Calculated properties

Within HSE06 ΔSCF on r2SCAN+rVV10 geometries, a C atom (bonded to 3 H and N; one of 8 alike) of intact adsorbed Hf(NMe2)4 on clean Si₀.₅Ge₀.₅(100)-p(2×2) with buckled dimers (adsorption density 0.82 nm⁻²) (remark: its lab check passed, but had no case like this; one random arrangement of the alloy; a bond of the surface opens) is found to have an E_B(C 1s) (adsorbate-free surface E_vac = 0, calibrated to one experimental line) of 290.85 eV.

Randomly distributed F_N substitutional defects in zirconium mononitride (ZrN) (Fm3̄m, No. 225) (N-site fraction 6%, overall site fraction 2.9/100) was studied in LDA on PBEsol geometries, where its electronic density of states at the Fermi energy, N(E_F) equals 0.33 states/(eV atom).

The Pd_Al defect in CuAu-ordered Ga₀.₅Al₀.₅As (alloy with ordered site occupancies) was studied in DD-RSH-CAM, where its distance between Pd and its nearest neighbor As in the +1 charge state equals 2.40 Å, its Δr(Pd) from the lattice site, q = +1 equals 0.22 Å, its distance between Pd and its nearest neighbor As in the -1 charge state equals 2.44 Å, its Δr(Pd) from the lattice site, q = -1 equals 0.14 Å, its distance between Pd and its nearest neighbor As in the -2 charge state equals 2.43 Å and its Δr(Pd) from the lattice site, q = -2 equals 0.05 Å.

the aqueous-phase reaction in which H₂O₂ oxidizes the Si-H bond of a Si(SiH₃)(SnH₃)(OH)-H cluster used to model SiGeSn (one-step oxidation, [etchant] = 1 M, 3 extra explicit H2O) was studied in ωB97M-V/SMD//B3LYP-D4 (remark: this method missed its lab check; the change with temperature is unreliable; a lower path may exist), where its Gibbs free energy barrier at 80 °C (largest rise from the reactants or any preceding minimum) equals 145.7 kJ/mol and its per-bond log10 TST rate (rate in s⁻¹) for 1 M etchant at T = 80 °C equals -8.7.

gaseous OsCl4 (name: osmium tetrachloride) was studied in binary-encounter-Bethe (BEB) theory on G0W0 levels//ωB97X-D3(BJ) (remark: not checked against measurements; a ground state's spin is unsure), where its total EI cross section (12 eV) equals 0.368 Å², its total EI cross section (15 eV) equals 2.67 Å², its total EI cross section (20 eV) equals 7.43 Å², its total EI cross section (30 eV) equals 13.5 Å², its total EI cross section (50 eV) equals 18.2 Å² and its total EI cross section (70 eV) equals 19.0 Å².

Within BEEF-vdW on rev-vdW-DF2 geometries, an ordered monolayer of the amine C18H39N (R-NH2 → RNH2*, R = octadecyl) on bare CoSi2(111), ending in a Si-Co-Si trilayer (areal density 5.47 nm⁻², 2-molecule supercell) (remark: not checked against measurements) is found to have a substrate workfunction (WF) before SAM deposition of 5.36 eV.

An O atom (bonded to 3 Zn; 3.62 Å from the defect) at interstitial H (charge +1; as a hydroxyl; nearest metals Zn at 2.4 Å, Ga at 2.4 Å, Ga at 2.5 Å, Zn at 2.6 Å and Ga at 2.7 Å) in amorphous gallium-zinc oxide (2:1 Ga:Zn) was studied in HSE06 on r2SCAN geometries (remark: such values missed their lab check; a learned potential made the glass), where its oxygen-17 quadrupolar coupling C_Q equals 5.22 MHz.

Within r2SCAN+rVV10, ZrO₂:La (Pca2₁, 6.25% cation-site substitution, 1.56% of O sites vacant for charge balance) (epitaxial constraint: polar phase (001), biaxial strain -3%, orientation of lowest energy for this phase, 1 SQS, Zr₃₀La₂O₆₃) (remark: not checked against measurements) is found to have a relative energy with respect to the ferroelectric Pca2_1 film of -55.1 meV per formula unit.

a Sn adatom on Cu(100) was studied in transition-state theory on r2SCAN+rVV10 (remark: this method missed its lab check on barriers; the prefactor is assumed, and may be tenfold off), where its single-path rate of place exchange between adatom and surface atom at 25 °C equals 0.0051 s⁻¹, its single-path rate of place exchange between adatom and surface atom at 100 °C equals 4.5 s⁻¹, its single-path rate of place exchange between adatom and surface atom at 250 °C equals 10000 s⁻¹ and its single-path rate of place exchange between adatom and surface atom at 400 °C equals 760000 s⁻¹.

Within HSE06 on r2SCAN geometries, an O atom (bonded to 3 In and 1 Zn at 2.02 to 2.18 Å) in amorphous In-Ga-Zn oxide (In:Ga:Zn = 5:1:6) (defect-free, quenched sample 6) (remark: such values missed their lab check; a learned potential made the glass) is found to have an oxygen-17 quadrupolar coupling C_Q of 2.24 MHz.

A Ca_Zr-F_O pair in monoclinic zirconium oxide (charge 0, spin 1/2, on the O site with 3 Zr at a mean 2.09 Å, about C1 symmetry, nucleus: Zr with 7 O at 2.05 to 2.30 Å, 4.03 Å from the atom with the most spin) was studied in HSE (remark: this charge is never the stable one; the sign means little, as η is near 1), where its C_Q(⁹¹Zr) equals 25.0 MHz and its asymmetry parameter η equals 0.91.

Within BEEF-vdW on rev-vdW-DF2 geometries, an ordered monolayer of the alkene C8H8 (Si-H* + R-CH=CH2 → Si-CH2CH2R*, R = phenyl) on H-passivated Si(110) surface with one H per top-layer Si (remark: not checked against measurements; a small difference, which magnifies errors) is found to have a differential reaction energy per molecule from 3.19 to 4.79 molecules/nm² (negative = favorable) of -0.9 eV.